- LaFeCo (Imma, orthorhombic): DFT (PBEsol) (remark: doubtful: it relaxed to a cell whose proportions differ from the given one's by over 8%) net spin moment 0.75 Bohr magnetons per atom